First-principles data

crystal	method	remark	adsorption energy relative to the free atom (negative = bound) [eV]
single Co adatom on Al-substituted Cu(111) (Al in 1/4 of the top layer)	PBEsol	the same calculation in r2SCAN+rVV10 missed its lab check on metal adatoms; the added element's arrangement is assumed	-3.506
a single S adatom on Ru(0001)	RPBE	not checked against measurements	-5.306
a single Cu adatom on Nb(110)	RPBE	the same calculation in r2SCAN+rVV10 missed its lab check on metal adatoms	-2.979
Nb/Nb(2 ML)/Ta(110) (single adatom, pseudomorphic film)	PBEsol	the same calculation in r2SCAN+rVV10 missed its lab check on metal adatoms; functionals disagree on its spin; the added element's arrangement is assumed	-6.125
a single Rh adatom on Rh(111) with Zr in a quarter of its top layer	RPBE	the same calculation in r2SCAN+rVV10 missed its lab check on metal adatoms; the added element's arrangement is assumed	-4.126
one Ru atom adsorbed on the Co(0001) slab with an applied equibiaxial tensile strain of 3%	r2SCAN+rVV10	this method missed its lab check on metal adatoms	-4.963
a single Mo adatom on two layers of pseudomorphic Ta on W(110)	PBEsol	the same calculation in r2SCAN+rVV10 missed its lab check on metal adatoms; the added element's arrangement is assumed	-5.359
Cu on Ir(111)-supported pseudomorphic bilayer Pt (one adatom)	r2SCAN+rVV10	this method missed its lab check on metal adatoms; the added element's arrangement is assumed	-3.588
a single Si adatom on TiN(111), with a full layer of O in the places of the next N	RPBE	not checked against measurements; an idealized termination	-3.469
a single Ru adatom on monolayer MoS2	r2SCAN+rVV10	this method missed its lab check on metal adatoms	-2.841
a single Ru adatom on Mo(110) with Sn in a quarter of its top layer	RPBE	the same calculation in r2SCAN+rVV10 missed its lab check on metal adatoms; the added element's arrangement is assumed	-4.921